DFT results

At the PBEsol level, BaRhAsO6 [P312] (remark: without LO-TO splitting) shows a top optical phonon of 680 cm-1.
At the r2SCAN level, AgZnGaSe3 [Cm] shows a computed smallest direct gap of 0.584 eV.
According to r2SCAN, monoclinic BaSr2Zn3O6 [C2, #5] has a static permittivity of 12.
At the LDA level, RbK2OCl [P4/mbm] shows a volume of 25 Å³/atom.
According to TM, BaTiIrGa [F-43m] has a volume of 19 Å³/atom.
According to PBEsol, rhombohedral AlBAs2 [R3m, #160] (uniaxially strained by -3% along [1-100]) has an energy relative to the unstrained cell of 7.798 meV/atom and a uniaxial stress, positive in tension of -4.454 GPa.
At the rVV10 level, trigonal Hf2TaS3Te3 [P3m1, #156] shows an energy of formation of -1.0 eV/atom.
At the LAK level, tetragonal ordered Ba2Mg0.5Zn0.5 [P4/mmm, #123] shows a density of states within about 0.2 eV of the Fermi level of 0.989 states/eV per atom.
At the TASK level, monoclinic NaLiAu2Pb2Te4 [P2, #3] (-3% strain along the [100] axis, no transverse cell relaxation) shows a computed smallest direct gap of 2.282 eV.
At the LDA level, V2PdC [R3m] (remark: doubtful: it includes the strain energy of another functional's geometry) shows an energy of formation of -0.5 eV/atom.
According to r2SCAN, tetragonal ordered Mg0.5Zn0.5S [I-42d, #122] (at 2 gigapascals) has a lattice constant a of 5.488 Å, a lattice constant c of 10.90 Å, a density of 3.111 g/cm³, a mean distance to the nearest neighbour of 2.348 Å, a shortest distance from Zn to its first shell of neighbours of 2.324 Å and a longest distance from Zn to its first shell of neighbours of 2.324 Å.
According to r2SCAN, chalcopyrite zinc silicon phosphide (at 2.5 gigapascals) has a lowest optical phonon at the zone centre (negative if imaginary) of 107.5 cm⁻¹, a mean electronic relative permittivity of 9.473 and a long-wavelength refractive index (mean over directions) of 3.078. As measured, ZnSiP2 (I-42d) at ambient pressure has an electronic permittivity of 9.26 (in the basal plane, 300 K, infrared reflectivity) and a refractive index of 3.06 (at 900 nm, in the basal plane, 300 K).
At the MS0 level, rhombohedral FrOsF6 [R-3m, #166] shows a largest spin moment on one atom of 2.261 μB.
According to RPA@r2SCAN, ZrSi [F-43m] has an energy relative to the Cmcm structure of 1422 meV/atom.
At the PBEsol level, tetragonal Lu2PdAg [P4/mmm, #123] (+1.5% strain along the [110] axis, no transverse cell relaxation) (remark: doubtful) shows a density of states within about 0.2 eV of the Fermi level of 0.565 states/eV per atom and a mean Fermi velocity of 6.590 10⁵ m/s.
At the HISS level, hexagonal NbMoSi [P-62m, #189] shows a volume of 15 Å³/atom.
At the r2SCAN level, BeCd3ZnTe5 [R3m] shows a hole mass (harmonic mean over directions) of 0.276 m_e.
According to r2SCAN, orthorhombic Zr2TiPt3GeSi2 [Imm2, #44] (sheared by +2.25% between the [010] and [001] axes) (remark: without LO-TO splitting) has a top optical phonon of 341 cm-1.
At the PBEsol level, NaAgGa2S2Te2 [C2] (remark: doubtful) shows a static permittivity of 11.
At the r2SCAN level, tetragonal YPt2Cu [I4/mmm, #139] shows a phonon-limited resistivity at 300 K of 10 μΩ cm.
At the LDA level, cubic FeGa2 [Fm-3m, #225] (remark: not the ground state; doubtful) shows a computed band gap of 0.0 eV.
At the PBEsol level, rhombohedral Pb4MgS5 [R-3m, #166] shows a volume of 24 Å³/atom.
At the r2SCAN level, tetragonal ordered AlAs0.8Sb0.2 [I-4m2, #119] (remark: without LO-TO splitting) shows a top optical phonon of 383 cm-1.
According to GFN1-xTB (tight binding), tetragonal ordered GaAs0.5P0.5 [P-4m2, #115] (superlattice, 3/3 stacking) has a volume of 23 Å³/atom.
According to r2SCAN+rVV10, orthorhombic GeZr3C3Sn [Pmm2, #25] has a density of states within about 0.2 eV of the Fermi level of 0.439 states/eV per atom.
According to HSE06, SiGe [P21] (-2% uniaxial strain along [100]) has a computed band gap of 1.3 eV. Experiment gives Si0.5Ge0.5 (alloy, amorphous) an optical gap of 1.45 eV (film, hydrogenated a-Si,Ge:H, about 50 at.% Ge, glow discharge, Tauc plot).
At the r2SCAN level, trigonal In2GaAlP4 [P3m1, #156] (at 6 gigapascals) shows a computed smallest direct gap of 1.312 eV.
At the PBEsol level, monoclinic RhAl (rhodium aluminide) [P2/m, #10] shows a phonon-limited resistivity at 300 K of 20 μΩ cm.
At the HSE06+D3(BJ) level, trigonal Ge3Ga3Sb3SeS2 [P31m, #157] (uniaxially strained by -1% along [11-20]) shows a computed smallest direct gap of 0.740 eV, an energy relative to the unstrained cell of 0.686 meV/atom and a uniaxial stress, positive in tension of -0.881 GPa.
According to EV93, orthorhombic Cs2PdBr3Cl [Amm2, #38] has a mean electronic relative permittivity of 2.646 and a long-wavelength refractive index (mean over directions) of 1.627.
At the LDA level, rhombohedral Ga6AlBi7 [R3m, #160] shows an energy of formation of 0.0 eV/atom.
According to HSE06, monoclinic NiPtAg2O4 [P2/m, #10] has a lowest optical phonon at the zone centre (negative if imaginary) of 25.61 cm⁻¹.